low-density a-InGaZnO4 (ρ = 5.53 g/cm³), O atom (bonded to 1 In and 2 Zn; 3.62 Å from the defect) at interstitial H (charge +1; as a hydroxyl; nearest metals Zn at 2.4 Å, Zn at 2.5 Å, Zn at 2.7 Å, In at 3.1 Å and Ga at 3.4 Å) | r²SCAN (remark: not checked against measurements; a learned potential made the glass; includes a lasting rearrangement of the glass; without the cell's charged background, about 0.2 eV higher per unit of positive charge; with the core hole its sign may differ) | initial-state ΔBE(O 1s) vs. the O mean in the defect-free film: -0.23 eV | initial-state O 1s core-level binding energy shift relative to the same atom in the defect-free structure: -0.09 eV